DFT results

Compound  Symmetry  Functional  Mean first-shell distance ⟨R⟩ for the Se site [angstrom]
MgCd2BeSe4  Pm  DFT (r2SCAN)  2.498
GaAlSe3  Cc  DFT (r2SCAN)  2.418
As3PSe6  Pm  r2SCAN+D3(BJ)  2.716
CSe2  C2/c  r2SCAN+D3(BJ)  1.692